Computed values

[HSE06, as a correction to r²SCAN+rVV10] zinc beryllium telluride (Zn3BeTe4) (space group P-43m), (110) face: HSE06 depth of the valence band maximum below the vacuum level = 5.64 eV, electron affinity χ calculated with HSE06 = 2.86 eV
[HSE06, as a correction to r²SCAN+rVV10] Bi2AsS2(001) surface (space group P-1): HSE06 depth of the valence band maximum below the vacuum level = 6.07 eV, electron affinity χ of the lowest-energy surface calculated with HSE06 = 5.05 eV